Simulation summary

Ba2CuTeO6 (P-1)
functional: r2SCAN meta-GGA
square root of the a-axis mean-square displacement of Ba at 298 K: 0.083 angstrom
RMS atomic displacement (Ba, b axis, 298 K): 0.088 angstrom
rms vibrational amplitude of barium in the c direction at 298 K: 0.097 angstrom
square root of the a-axis mean-square displacement of Cu at 298 K: 0.073 angstrom
RMS atomic displacement (Cu, b axis, 298 K): 0.085 angstrom
rms vibrational amplitude of copper in the c direction at 298 K: 0.069 angstrom

tetragonal Ba2MnO4 (I4/mmm, tetragonal)
functional: r²SCAN+U
rms vibrational amplitude of barium in the c direction at 298 K: 0.069 angstrom
root-mean-square displacement of barium perpendicular to the c axis at 298 K: 0.072 angstrom
rms vibrational amplitude of manganese in the c direction at 298 K: 0.057 angstrom
root-mean-square displacement of manganese perpendicular to the c axis at 298 K: 0.075 angstrom
rms vibrational amplitude of oxygen in the c direction at 298 K: 0.081 angstrom
root-mean-square displacement of oxygen perpendicular to the c axis at 298 K: 0.085 angstrom

GaTaO4 (Pna21)
functional: r2SCAN meta-GGA
square root of the a-axis mean-square displacement of O at 298 K: 0.072 angstrom
RMS atomic displacement (O, b axis, 298 K): 0.072 angstrom
rms vibrational amplitude of oxygen in the c direction at 298 K: 0.069 angstrom

tetragonal AgAl3As2Se2 (P-4m2, tetragonal)
functional: r2SCAN meta-GGA
rms vibrational amplitude of selenium in the c direction at 298 K: 0.103 angstrom
root-mean-square displacement of selenium perpendicular to the c axis at 298 K: 0.115 angstrom

tetragonal Cu4O3 (I4_1/amd, tetragonal)
functional: r2SCAN meta-GGA
rms vibrational amplitude of copper in the c direction at 298 K: 0.103 angstrom
root-mean-square displacement of copper perpendicular to the c axis at 298 K: 0.108 angstrom
rms vibrational amplitude of oxygen in the c direction at 298 K: 0.087 angstrom
root-mean-square displacement of oxygen perpendicular to the c axis at 298 K: 0.103 angstrom

Hg3CdS4 (I-42m)
functional: r²SCAN+rVV10
rms vibrational amplitude of mercury in the c direction at 298 K: 0.199 angstrom
root-mean-square displacement of mercury perpendicular to the c axis at 298 K: 0.198 angstrom
rms vibrational amplitude of cadmium in the c direction at 298 K: 0.150 angstrom
root-mean-square displacement of cadmium perpendicular to the c axis at 298 K: 0.148 angstrom
rms vibrational amplitude of sulfur in the c direction at 298 K: 0.141 angstrom
root-mean-square displacement of sulfur perpendicular to the c axis at 298 K: 0.139 angstrom

layered double perovskite La2CuSnO6
functional: r2SCAN meta-GGA
square root of the a-axis mean-square displacement of La at 298 K: 0.074 angstrom
RMS atomic displacement (La, b axis, 298 K): 0.074 angstrom
rms vibrational amplitude of lanthanum in the c direction at 298 K: 0.080 angstrom
square root of the a-axis mean-square displacement of Cu at 298 K: 0.066 angstrom
RMS atomic displacement (Cu, b axis, 298 K): 0.062 angstrom
rms vibrational amplitude of copper in the c direction at 298 K: 0.090 angstrom

monoclinic K3GdAs2S8 (C2/c, monoclinic)
functional: r²SCAN+rVV10
square root of the a-axis mean-square displacement of K at 298 K: 0.176 angstrom
RMS atomic displacement (K, b axis, 298 K): 0.304 angstrom
rms vibrational amplitude of potassium in the c direction at 298 K: 0.151 angstrom
square root of the a-axis mean-square displacement of Gd at 298 K: 0.119 angstrom
RMS atomic displacement (Gd, b axis, 298 K): 0.124 angstrom
rms vibrational amplitude of gadolinium in the c direction at 298 K: 0.120 angstrom

monoclinic Mg2Cd2TeSe3 (C2, monoclinic)
functional: r²SCAN+rVV10
square root of the a-axis mean-square displacement of Te at 298 K: 0.127 angstrom
RMS atomic displacement (Te, b axis, 298 K): 0.124 angstrom
rms vibrational amplitude of tellurium in the c direction at 298 K: 0.125 angstrom
square root of the a-axis mean-square displacement of Se at 298 K: 0.120 angstrom
RMS atomic displacement (Se, b axis, 298 K): 0.123 angstrom
rms vibrational amplitude of selenium in the c direction at 298 K: 0.123 angstrom

monoclinic MgHgS2 (Cm, monoclinic)
functional: r2SCAN meta-GGA
square root of the a-axis mean-square displacement of Mg at 298 K: 0.138 angstrom
RMS atomic displacement (Mg, b axis, 298 K): 0.125 angstrom
rms vibrational amplitude of magnesium in the c direction at 298 K: 0.140 angstrom
square root of the a-axis mean-square displacement of Hg at 298 K: 0.181 angstrom
RMS atomic displacement (Hg, b axis, 298 K): 0.171 angstrom
rms vibrational amplitude of mercury in the c direction at 298 K: 0.185 angstrom

NaLiNi(PO4)F (P21/c)
functional: r²SCAN+U
square root of the a-axis mean-square displacement of O at 298 K: 0.101 angstrom
RMS atomic displacement (O, b axis, 298 K): 0.093 angstrom
rms vibrational amplitude of oxygen in the c direction at 298 K: 0.093 angstrom
square root of the a-axis mean-square displacement of F at 298 K: 0.093 angstrom
RMS atomic displacement (F, b axis, 298 K): 0.099 angstrom
rms vibrational amplitude of fluorine in the c direction at 298 K: 0.085 angstrom

orthorhombic NbPt2 (Immm, orthorhombic)
functional: r2SCAN meta-GGA
square root of the a-axis mean-square displacement of Nb at 298 K: 0.065 angstrom
RMS atomic displacement (Nb, b axis, 298 K): 0.055 angstrom
rms vibrational amplitude of niobium in the c direction at 298 K: 0.060 angstrom
square root of the a-axis mean-square displacement of Pt at 298 K: 0.064 angstrom
RMS atomic displacement (Pt, b axis, 298 K): 0.060 angstrom
rms vibrational amplitude of platinum in the c direction at 298 K: 0.058 angstrom

triclinic WBrCl3 (P-1, triclinic)
functional: r²SCAN+U+rVV10
square root of the a-axis mean-square displacement of Cl at 298 K: 0.158 angstrom
RMS atomic displacement (Cl, b axis, 298 K): 0.153 angstrom
rms vibrational amplitude of chlorine in the c direction at 298 K: 0.159 angstrom

MgZnF4 (Pnc2)
functional: r2SCAN meta-GGA
square root of the a-axis mean-square displacement of Mg at 298 K: 0.078 angstrom
RMS atomic displacement (Mg, b axis, 298 K): 0.082 angstrom
rms vibrational amplitude of magnesium in the c direction at 298 K: 0.081 angstrom
square root of the a-axis mean-square displacement of Zn at 298 K: 0.078 angstrom
RMS atomic displacement (Zn, b axis, 298 K): 0.084 angstrom
rms vibrational amplitude of zinc in the c direction at 298 K: 0.082 angstrom

monoclinic Y2NiRhO6 (P2_1/c, monoclinic)
functional: r²SCAN+U
square root of the a-axis mean-square displacement of Y at 298 K: 0.071 angstrom
RMS atomic displacement (Y, b axis, 298 K): 0.062 angstrom
rms vibrational amplitude of yttrium in the c direction at 298 K: 0.073 angstrom
square root of the a-axis mean-square displacement of Ni at 298 K: 0.066 angstrom
RMS atomic displacement (Ni, b axis, 298 K): 0.063 angstrom
rms vibrational amplitude of nickel in the c direction at 298 K: 0.062 angstrom

monoclinic Ge3AsP2 (C2/m, monoclinic)
functional: r²SCAN+rVV10
square root of the a-axis mean-square displacement of Ge at 298 K: 0.113 angstrom
RMS atomic displacement (Ge, b axis, 298 K): 0.088 angstrom
rms vibrational amplitude of germanium in the c direction at 298 K: 0.102 angstrom
square root of the a-axis mean-square displacement of As at 298 K: 0.106 angstrom
RMS atomic displacement (As, b axis, 298 K): 0.092 angstrom
rms vibrational amplitude of arsenic in the c direction at 298 K: 0.116 angstrom

monoclinic Ca5Si2N6 (C2/c, monoclinic)
functional: r2SCAN meta-GGA
square root of the a-axis mean-square displacement of Ca at 298 K: 0.098 angstrom
RMS atomic displacement (Ca, b axis, 298 K): 0.091 angstrom
rms vibrational amplitude of calcium in the c direction at 298 K: 0.091 angstrom
square root of the a-axis mean-square displacement of Si at 298 K: 0.064 angstrom
RMS atomic displacement (Si, b axis, 298 K): 0.070 angstrom
rms vibrational amplitude of silicon in the c direction at 298 K: 0.062 angstrom

ErCrO4 (I41/a)
functional: r²SCAN+U
rms vibrational amplitude of erbium in the c direction at 298 K: 0.063 angstrom
root-mean-square displacement of erbium perpendicular to the c axis at 298 K: 0.067 angstrom
rms vibrational amplitude of chromium in the c direction at 298 K: 0.074 angstrom
root-mean-square displacement of chromium perpendicular to the c axis at 298 K: 0.058 angstrom
rms vibrational amplitude of oxygen in the c direction at 298 K: 0.081 angstrom
root-mean-square displacement of oxygen perpendicular to the c axis at 298 K: 0.082 angstrom

triclinic Cs2PbO2 (P-1, triclinic)
functional: r²SCAN+rVV10
square root of the a-axis mean-square displacement of Cs at 298 K: 0.142 angstrom
RMS atomic displacement (Cs, b axis, 298 K): 0.149 angstrom
rms vibrational amplitude of cesium in the c direction at 298 K: 0.149 angstrom
square root of the a-axis mean-square displacement of Pb at 298 K: 0.134 angstrom
RMS atomic displacement (Pb, b axis, 298 K): 0.141 angstrom
rms vibrational amplitude of lead in the c direction at 298 K: 0.139 angstrom

LiCrSnS4 (Imma)
functional: r2SCAN meta-GGA
square root of the a-axis mean-square displacement of Li at 298 K: 0.126 angstrom
RMS atomic displacement (Li, b axis, 298 K): 0.121 angstrom
rms vibrational amplitude of lithium in the c direction at 298 K: 0.122 angstrom
square root of the a-axis mean-square displacement of Cr at 298 K: 0.078 angstrom
RMS atomic displacement (Cr, b axis, 298 K): 0.082 angstrom
rms vibrational amplitude of chromium in the c direction at 298 K: 0.080 angstrom

MgFe2O4 (Cmcm)
functional: r²SCAN+U
square root of the a-axis mean-square displacement of O at 298 K: 0.072 angstrom
RMS atomic displacement (O, b axis, 298 K): 0.070 angstrom
rms vibrational amplitude of oxygen in the c direction at 298 K: 0.077 angstrom

orthorhombic YNiIn2 (Cmcm, orthorhombic)
functional: r2SCAN meta-GGA
square root of the a-axis mean-square displacement of Y at 298 K: 0.088 angstrom
RMS atomic displacement (Y, b axis, 298 K): 0.087 angstrom
rms vibrational amplitude of yttrium in the c direction at 298 K: 0.089 angstrom
square root of the a-axis mean-square displacement of Ni at 298 K: 0.084 angstrom
RMS atomic displacement (Ni, b axis, 298 K): 0.098 angstrom
rms vibrational amplitude of nickel in the c direction at 298 K: 0.087 angstrom

Ca2V3O8 (C2/m)
functional: r²SCAN+U
square root of the a-axis mean-square displacement of Ca at 298 K: 0.074 angstrom
RMS atomic displacement (Ca, b axis, 298 K): 0.078 angstrom
rms vibrational amplitude of calcium in the c direction at 298 K: 0.085 angstrom
square root of the a-axis mean-square displacement of V at 298 K: 0.075 angstrom
RMS atomic displacement (V, b axis, 298 K): 0.072 angstrom
rms vibrational amplitude of vanadium in the c direction at 298 K: 0.065 angstrom

Pb2Bi2Te5 (P-3m1)
functional: r²SCAN+rVV10
rms vibrational amplitude of lead in the c direction at 298 K: 0.159 angstrom
root-mean-square displacement of lead perpendicular to the c axis at 298 K: 0.140 angstrom
rms vibrational amplitude of bismuth in the c direction at 298 K: 0.138 angstrom
root-mean-square displacement of bismuth perpendicular to the c axis at 298 K: 0.111 angstrom
rms vibrational amplitude of tellurium in the c direction at 298 K: 0.147 angstrom
root-mean-square displacement of tellurium perpendicular to the c axis at 298 K: 0.113 angstrom

hexagonal magnesium monoxide (MgO) (P6_3mc, hexagonal)
functional: r2SCAN meta-GGA
rms vibrational amplitude of magnesium in the c direction at 298 K: 0.076 angstrom
root-mean-square displacement of magnesium perpendicular to the c axis at 298 K: 0.074 angstrom
rms vibrational amplitude of oxygen in the c direction at 298 K: 0.077 angstrom
root-mean-square displacement of oxygen perpendicular to the c axis at 298 K: 0.076 angstrom

monoclinic Ba3La2(CO3)5F2 (C2/m, monoclinic)
functional: r2SCAN meta-GGA
square root of the a-axis mean-square displacement of F at 298 K: 0.131 angstrom
RMS atomic displacement (F, b axis, 298 K): 0.148 angstrom
rms vibrational amplitude of fluorine in the c direction at 298 K: 0.100 angstrom

monoclinic CsGdP4O12 (P2_1/c, monoclinic)
functional: r2SCAN meta-GGA
square root of the a-axis mean-square displacement of Cs at 298 K: 0.141 angstrom
RMS atomic displacement (Cs, b axis, 298 K): 0.146 angstrom
rms vibrational amplitude of cesium in the c direction at 298 K: 0.117 angstrom
square root of the a-axis mean-square displacement of Gd at 298 K: 0.072 angstrom
RMS atomic displacement (Gd, b axis, 298 K): 0.070 angstrom
rms vibrational amplitude of gadolinium in the c direction at 298 K: 0.072 angstrom

monoclinic PtSiSb (P2_1/c, monoclinic)
functional: r2SCAN meta-GGA
square root of the a-axis mean-square displacement of Pt at 298 K: 0.061 angstrom
RMS atomic displacement (Pt, b axis, 298 K): 0.059 angstrom
rms vibrational amplitude of platinum in the c direction at 298 K: 0.061 angstrom
square root of the a-axis mean-square displacement of Si at 298 K: 0.071 angstrom
RMS atomic displacement (Si, b axis, 298 K): 0.068 angstrom
rms vibrational amplitude of silicon in the c direction at 298 K: 0.069 angstrom

Co5B16 (Pmma)
functional: r2SCAN meta-GGA
square root of the a-axis mean-square displacement of Co at 298 K: 0.055 angstrom
RMS atomic displacement (Co, b axis, 298 K): 0.058 angstrom
rms vibrational amplitude of cobalt in the c direction at 298 K: 0.052 angstrom
square root of the a-axis mean-square displacement of B at 298 K: 0.062 angstrom
RMS atomic displacement (B, b axis, 298 K): 0.061 angstrom
rms vibrational amplitude of boron in the c direction at 298 K: 0.063 angstrom

Rb2MoO4 (C2/m)
functional: r2SCAN meta-GGA
square root of the a-axis mean-square displacement of O at 298 K: 0.160 angstrom
RMS atomic displacement (O, b axis, 298 K): 0.182 angstrom
rms vibrational amplitude of oxygen in the c direction at 298 K: 0.159 angstrom

columbite-type nickel(II) niobate
functional: r²SCAN+U
square root of the a-axis mean-square displacement of Ni at 298 K: 0.070 angstrom
RMS atomic displacement (Ni, b axis, 298 K): 0.069 angstrom
rms vibrational amplitude of nickel in the c direction at 298 K: 0.064 angstrom
square root of the a-axis mean-square displacement of Nb at 298 K: 0.061 angstrom
RMS atomic displacement (Nb, b axis, 298 K): 0.061 angstrom
rms vibrational amplitude of niobium in the c direction at 298 K: 0.058 angstrom

CoGaRhO4 (P4122)
functional: r²SCAN+U
rms vibrational amplitude of oxygen in the c direction at 298 K: 0.067 angstrom
root-mean-square displacement of oxygen perpendicular to the c axis at 298 K: 0.067 angstrom